crystal & space group & case & theory & r$_{min}$(F–Zn), charge state q = +1 [Å] & displacement of F from the lattice site in charge state +1 [Å] & r$_{min}$(F–Zn), charge state q = -1 [Å] & displacement of F from the lattice site in charge state -1 [Å] \\
\hline
ordered ZnSe$_{0.25}$S$_{0.75}$ & P-43m, no. 215 & F$_{\mathrm{S}}$, an ordered alloy & HSE06 hybrid DFT & 2.00 & 0.61 & 1.97 & 1.18 \\